Q: What does r2SCAN+rVV10 give for monoclinic vanadium selenide V$_2$Se$_3$ (C2/m, #12)?
A: The maximum on-site magnetic moment is 1.28 Bohr magnetons and the magnetization is 0.00 T.